Calculated properties

We ran DFT (r2SCAN) on B1 niobium carbide (remark: not checked against measurements) and found that its areal ballistic conductance for transport normal to the (001) plane is 0.919 ×10¹⁵ S/m², its areal ballistic conductance for transport normal to the (110) plane is 1.05 ×10¹⁵ S/m², its areal ballistic conductance for transport normal to the (111) plane is 1.11 ×10¹⁵ S/m² and its orientation-averaged ballistic conductance per unit area is 1.05 ×10¹⁵ S/m².
When the reaction O-H* + ZrCl4 → O-ZrCl3* + HCl (first ligand exchange) on Ge(100)-(2×1), with one OH and one H on each dimer, and every OH on the same side of the row (1.28 nm² cell) is calculated with r2SCAN+rVV10, the d(H–Cl) at the TS (bond formed) is 1.33 angstrom, the d(Zr–O) at the TS (bond formed) is 2.00 angstrom, the TS bond length of the O–H bond that is cleaved is 1.73 angstrom, the TS bond length of the Zr–Cl bond that is cleaved is 2.87 angstrom and the minimum possible magnitude of the imaginary frequency at the saddle point is 111 cm^-1.
When gaseous OsCl (name: osmium monochloride) is calculated with r2SCAN-D4//ωB97X-D3(BJ) (remark: not checked against measurements; includes a large, rough spin-orbit shift), the ionisation energy (vertical) is 8.65 eV, the IE_ad is 8.63 eV, the vertical EA is 1.58 eV and the adiabatic electron affinity EA_ad is 1.77 eV.
We ran transition-state theory on r2SCAN+rVV10 on the reaction [C2H3O2]* + Ru(chd)(CO)3 → [C2H3O2]Ru(chd)(CO)2* + CO (Ru(chd)(CO)3 = tricarbonyl(1,3-cyclohexadiene)ruthenium) at a full inhibitor layer of acetic acid (bound by AcOH → C2H3O2* + ½ H2; 5.6 per nm²), less one molecule per cell, on bare (100) face of TiN (surface cell area 1.78 nm², p = 10 Pa) (remark: not checked against measurements; from a constrained structure, not a true saddle; its electronic state is in doubt; the final products' energy is unknown; with estimated vibrations) and found that its log10(r_net / s⁻¹) per site at 150 °C, competing reactions neglected is -29.0, its log10(r_net / s⁻¹) per site at 250 °C, competing reactions neglected is -23.9 and its log10(r_net / s⁻¹) per site at 350 °C, competing reactions neglected is -20.5.
When vacancy-assisted copper migration in trigonal W2C (ditungsten carbide) in No. 162 (on the W sublattice, in a pair with one W vacancy) is calculated with DFT (r2SCAN) (remark: this method missed its lab check), the E_a for diffusion at constant c_v is 2.69 eV.
We ran DFT (LDA) on (La, Al) co-doped Ruddlesden-Popper Sr4Ti3O10 (2 La on Sr sites and 2 Al on Ti sites per 2 formula units) (lowest-energy configuration found, zero stress, space group P1) (remark: not checked against measurements; its symmetry isn't settled) and found that its calculated electronic band gap is 1.97 eV.
When a Si atom (bonded to 1 H at 1.47 Å and 3 O at 1.61 to 1.64 Å; 3.6 Å into the amorphous SiO2 from the interface) in a stack of SiO2 on Si0.5Ge0.5(001) pseudomorphic to Si is calculated with r2SCAN ΔSCF on HSE06 geometries (remark: atoms' shifts narrowly missed their lab check; one small model of the interface; the alloy is an ordered stand-in; the frozen core made Si's shifts 12% too large in test molecules; includes this model's interface dipole), the Si 2p chemical shift from the average binding energy in the bulk-like region of the Si0.5Ge0.5 is 3.76 eV.
When the reaction Zr* + 4 F* + 4 SiCl4(g) → Zr vacancy + ZrCl4(g) + 4 SiFCl3(g) at a top Zr atom (originally bonded to 6 F) on amorphous-state ZrF4 (lateral cell area of 1.39 nm²) is calculated with ωB97M-V//r2SCAN+rVV10 (remark: r2SCAN+rVV10 missed its lab check on which materials etch; one site of one small amorphous model), the energy of the overall reaction per atom removed is 1.76 eV.
We ran HSE06 on r2SCAN geometries on an O atom (bonded to 2 In and 1 Ga at 1.85 to 2.06 Å) in a-In–Ga–Zn–O with cation ratio In:Ga:Zn = 3:1:2 (defect-free quenched configuration #5) (remark: such values missed their lab check; a learned potential made the glass) and found that its nuclear quadrupole coupling constant C_Q of ¹⁷O is 6.19 MHz.
We ran DFT-PBEsol on the band of the antisymmetric stretch of H bonded to two Si (one mode per cell) at the reacting site after the step SiH3* → SiH* + H2(g) (at two bonded surface atoms (Si-SiH3 and Si-H)) on Si(110) with adsorbed H covering the rest of the surface (lateral cell size 1.3 nm²) (remark: not checked against measurements; the product may have lower forms) and found that its I_IR per cell (E ⊥ surface) is 45 km/mol.
We ran r2SCAN-D4//ωB97X-D3(BJ) on gaseous V(NMe2)3 (name: tris(dimethylamido)vanadium) (remark: not checked against measurements) and found that its ionisation energy (vertical) is 6.23 eV, its IE_ad is 5.60 eV, its adiabatic electron affinity EA_ad is 0.39 eV and its first VDE of the corresponding monoanion is 1.11 eV.
When Be-doped tetragonal (P42/nmc) ZrO2 with Be on 3.12% of cation sites and compensating vacancies on 1.56% of O sites (epitaxially strained to the (111) plane of the polar phase at 0% biaxial strain, in its own lowest-energy orientation, single Zr31BeO63 SQS) is calculated with DFT-PBEsol (remark: not checked against measurements), the ε_∞ (mean) is 5.46.
We ran LAK on r2SCAN geometries on an In atom (neighbours O at 2.14, 2.16, 2.19, 2.30, 2.37 and 2.40 Å; nearest metal Zn at 3.27 Å; 4.62 Å from the defect) at an O vacancy (charge +1; the missing O was bonded to 2 In and 1 Zn; nearest metals In at 1.9 Å, In at 2.0 Å, Zn at 2.1 Å, Zn at 3.4 Å and Zn at 3.4 Å) in amorphous indium zinc oxide with an atomic In:Zn ratio of 1:1 (remark: not checked against measurements; a learned potential made the glass; it may ionize in a larger cell; the isotropic part lacks core polarization; this form is never the stable one in HSE06) and found that its isotropic hyperfine interaction with the indium-115 nucleus is 70.5 MHz, its A_min(¹¹⁵In) (hyperfine principal value of smallest magnitude) is 69.6 MHz, its A_mid(¹¹⁵In) (hyperfine principal value of intermediate magnitude) is 69.7 MHz and its principal value of A(¹¹⁵In) with the largest magnitude is 72.1 MHz.
We ran r2SCAN + Boltzmann transport on TaN/Ru(11-20) interface with hcp Ru and a thin melt-quenched TaN layer (45×10¹⁸ atoms/m² layer, arithmetic mean of 2 samples, lateral supercell area 80 Å²) (remark: this method missed its lab check; a learned potential made the layer) and found that its diffuse scattering fraction 1 - p (0 for specular scattering) is 0.721, its (ρ_film − ρ_0)·t/2 for a thick film with two identical surfaces, averaged over current directions is 5.55 μΩ cm nm, its (ρ − ρ_bulk)·d per surface of a thick film, current parallel to [0001] is 3.11 μΩ cm nm and its (ρ − ρ_bulk)·d per surface of a thick film, current parallel to [1-100] is 7.99 μΩ cm nm.
When trisilylamine adsorbed on W(110), with half a layer of O in threefold hollows (2×1) (coverage 0.88 per nm², reacted: split into Si3NH7 (on O and W) and 2 × H (on W), 2 Si-H bonds opened) is calculated with rev-vdW-DF2 (remark: not checked against measurements; other products may be lower), the adsorption energy of the reacted state relative to the gas-phase molecule (negative if exothermic) is -2.52 eV.
We ran DFT (r2SCAN) on an O atom (bonded to 4 Ga; 3.38 Å from the defect) at interstitial H (charge -1; as a hydroxyl; nearest metals Ga at 2.4 Å, Ga at 2.4 Å, Ga at 2.5 Å, Ga at 2.8 Å and Ga at 3.2 Å) in amorphous Ga2O3 (remark: such values missed their lab check; a learned potential made the glass; metals trap two of the electrons, and in HSE06 such forms are almost never as stable as charge +1; includes a lasting rearrangement of the glass) and found that its nuclear quadrupole coupling constant C_Q of ¹⁷O is -2.97 MHz and its asymmetry η_Q of the quadrupole coupling tensor is 0.64.
We ran r2SCAN ΔSCF on r2SCAN+rVV10 geometries on a surface Mo atom (bonded to 10 Mo, and to C of the adsorbate; 0.1 Å above the adsorbate-free surface's top heavy atom) beside the adsorbed product of the step OMe* → H2C=O* + H* (earlier: OMe is adsorbed alone) on bare Mo(110) (coverage 0.89 per nm²) (remark: the product may have lower forms) and found that its E_B(Mo 3d5/2) (E_F = 0, calibrated to one experimental line) is 227.78 eV, its Mo 3d5/2 BE shift from the substrate signal is -0.12 eV, its Mo 3d5/2 core-level shift excluding final-state screening, relative to the same line of the substrate is 0.01 eV and its Mo 3d5/2 final-state shift vs. the substrate line is -0.13 eV.
We ran transition-state theory on rev-vdW-DF2//r2SCAN+rVV10 (no better than guessing on published processes) on the initial uptake of triethylaluminium with no inhibitor on bare W(110) surface relative to amorphous SiO2 with 4.1 OH nm⁻² (precursor pressure at the surface 10 Pa) (remark: this method missed its lab check on sticking probabilities; first steps on ideal surfaces, not a film's selectivity; one patch of a glass that a learned potential made; the slab has a lower form; this approach missed its lab check on selectivity; uptake on W(110) may be too high) and found that its log10 of the relative uptake rate on W(110) versus SiO2 at 150 °C is 0.0, its log10 of the relative uptake rate on W(110) versus SiO2 at 250 °C is 0.0 and its log10 of the relative uptake rate on W(110) versus SiO2 at 350 °C is 0.1.
When the gas-phase dissociative ionization e⁻ + isoprene → CH3CCH2 + C2H3⁺ + 2 e⁻ (parent molecule: 2-methyl-1,3-butadiene) is calculated with CCSD(T)//ωB97X-D3(BJ), the thermochemical threshold at 0 K is 13.43 eV.
When the band of the C-H stretch of CH bonded to three C (4 modes per cell) at the reacting site after the step C-H* + MoO2Cl2 → C-MoO2Cl* + HCl on H-passivated diamond(111) with a single H on each top-layer C (lateral cell size 0.9 nm²) is calculated with r2SCAN+rVV10 (remark: the product may have lower forms), the ω_harm (lowest mode of the band) is 2997 cm^-1 and the harmonic vibrational frequency of the band's highest mode is 3020 cm^-1.
When hexagonal Hf5CuSb3 in No. 193 (crystal structure from r2SCAN) is calculated with r2SCAN + SOC + Boltzmann transport with a constant mean free path (remark: not checked against measurements), the three-axis average of the transverse orbital MR at a field-mean free path product of 100 T nm is 2.7 %, the three-axis average of the transverse orbital MR at a field-mean free path product of 1000 T nm is 55 %, the relative resistivity change from orbital motion in a longitudinal magnetic field, averaged over three axes at Bℓ = 100 T nm is 1.1 % and the relative resistivity change from orbital motion in a longitudinal magnetic field, averaged over three axes at Bℓ = 1000 T nm is 20 %.
We ran r2SCAN+rVV10 on polar orthorhombic (Pca21) ZrO2 (stress-free, uniform polarization reversal through the tetragonal structure) (remark: this method missed its lab check; real films switch at far lower fields) and found that its intrinsic coercive field for forward switching, from the steepest slope of the energy path is 10.9 MV/cm and its intrinsic E_c from the steepest slope of the path (backward) is 11.0 MV/cm.
We ran r2SCAN (VASP) on W substituting for Al at the (111) antiphase boundary in cubic Al3Sc (scandium trialuminide) in No. 221 (displacement vector 1/2[1-10], relative to its bulk site) (remark: not checked against measurements) and found that its relative energy of the site adjacent to 8 Al and 4 Sc atoms at a distance of 1.1 Å from the middle of the fault is -0.049 eV, its relative energy of the site adjacent to 9 Al and 3 Sc atoms at a distance of 1.1 Å from the middle of the fault is -1.020 eV, its relative energy of the site adjacent to 4 Sc and 8 Al atoms at a distance of 3.5 Å from the middle of the fault is 0.125 eV and its relative energy of the site adjacent to 4 Sc and 8 Al atoms at a distance of 10.6 Å from the middle of the fault is 0.010 eV.
We ran DFT (r2SCAN) on an O atom (bonded to 1 In and 2 Ga; 2.67 Å from the defect) at interstitial H (charge -1; as H on metal; nearest metals Ga at 1.6 Å, In at 1.9 Å, Ga at 2.7 Å, In at 2.9 Å and Ga at 3.0 Å) in amorphous indium gallium oxide with an atomic In:Ga ratio of 1:1 (remark: such values missed their lab check; a learned potential made the glass; usually not the lowest form at this charge) and found that its nuclear quadrupole coupling constant C_Q of ¹⁷O is 4.58 MHz and its asymmetry η_Q of the quadrupole coupling tensor is 0.88.
When an isolated slab with 4 metal-atom layers built from bulk ferroelectric Pca21 Hf0.5Zr0.5O2 in the (011) orientation (polar axis along c, alternating Hf and Zr planes, clean surfaces) is calculated with r2SCAN+rVV10 (remark: not checked against measurements; it may have no barrier to the lower form; only metastable; the k-mesh can miss a band edge), the electron affinity χ of the positively poled surface, referenced to the bulk conduction band minimum is 1.69 eV and the electron affinity of the P− face measured from the bulk E_C is 2.19 eV.
When interstitial B in 2H-WSe2 in P63/mmc is calculated with DD-RSH-CAM (remark: a lower state may be missing; a charge may not be stable; this method missed its lab check), the donor level (+1/0) above E_v is 0.58 eV, the donor level (+1/0) below E_c is 0.93 eV, the acceptor level (0/−1) above E_v is 0.80 eV and the acceptor level (0/−1) below E_c is 0.71 eV.
When the gas-phase dissociative ionization e⁻ + HNEt2 → CH3CH2NHCH2⁺ + CH3 + 2 e⁻ (parent molecule: diethylamine) is calculated with CCSD(T)//ωB97X-D3(BJ), the thermochemical threshold at 0 K is 9.13 eV.
When orthorhombic NiP (nickel monophosphide) in No. 61 (after r2SCAN structural relaxation, unit cell with a < c < b) is calculated with hybrid DFT (HSE06), the areal ballistic conductance for transport normal to the (001) plane is 0.203 ×10¹⁵ S/m², the areal ballistic conductance for transport normal to the (100) plane is 0.227 ×10¹⁵ S/m², the areal ballistic conductance for transport normal to the (010) plane is 0.256 ×10¹⁵ S/m², the areal ballistic conductance for transport normal to the (110) plane is 0.237 ×10¹⁵ S/m², the areal ballistic conductance for transport normal to the (101) plane is 0.220 ×10¹⁵ S/m² and the areal ballistic conductance for transport normal to the (011) plane is 0.229 ×10¹⁵ S/m².
When the reaction Zn-O + H2O → Zn-OH + H-O of one molecule with one Zn-O bond in amorphous InGaZnO4 (mean over 3 typical bonds) is calculated with r2SCAN+rVV10 (remark: this method missed its lab check on reaction energies; a learned potential made the glass; the search is unsure in glasses with a metal; many such bonds gave no path; at some sites the attacked bond doesn't fully break; at some sites it includes a lasting rearrangement of the glass), the Δ_rE relative to the infinitely separated molecule and glass, negative if exoergic is 0.52 eV.
When a free-standing (0001) film of 8 cation layers cut from α (corundum, R-3c) Al2O3 (indexed on a 4.8 × 4.8 × 13.0 Å cell, with 1 NH3 taken up on each face per 20 Å² cell) is calculated with one-shot HSE06 on r2SCAN+rVV10 orbitals and geometries (remark: this method missed its lab check; sensitive to the arrangement of H; the k-mesh can miss a band edge), the ionisation energy I from bulk E_v (mean of top and bottom faces) is 3.66 eV.
When tetragonal zirconium trialuminide (crystal structure from r2SCAN) is calculated with r2SCAN + SOC + Boltzmann transport with a constant relaxation time (remark: the same calculation in r2SCAN missed its lab check on Hall coefficients for a constant mean free path; a component's sign depends on the scattering that is assumed), the 295 K ordinary Hall coeff. (low field, B along a, − for electrons, + for holes) is -5.08 ×10⁻¹⁰ m³/C, the ordinary part of the weak-field Hall coefficient at 295 K for H//c (R_H < 0 if electron-like) is -0.942 ×10⁻¹⁰ m³/C and the direction-averaged ordinary low-field Hall coefficient R_H at 295 K (negative for electrons) is -3.70 ×10⁻¹⁰ m³/C.
When a Ti atom (in C4H14N3Ti; bonded to 3 N, and to N of the surface) of the adsorbed product of the step N-Ti(NMe2)3* + NH3 → N-Ti(NH2)(NMe2)2* + HNMe2 (earlier: Ti(NMe2)4 binds at N-H and loses NMe2 as HNMe2) on β-Si3N4(0001) slab terminated by 6.0 NH2 and 6.0 NH per square nanometer of surface (adsorbate coverage of 0.67 per nm²) is calculated with r2SCAN ΔSCF on r2SCAN+rVV10 geometries (remark: not checked against measurements; the product may have lower forms; less sure, as electrons probably drifted into a level that the hole pulls down; less sure for a transition metal in a compound), the core-level Ti 2p3/2 binding-energy shift (relative to Ti bonded to 4 N in gaseous Ti(NMe2)4) is -0.55 eV and the final-state (screening) part of the Ti 2p3/2 shift (relative to Ti bonded to 4 N in gaseous Ti(NMe2)4) is -0.71 eV.